Computed values

Q: What does PBEsol give for La4BBrCl4 (C2/m)?
A: The bulk modulus is 20 GPa.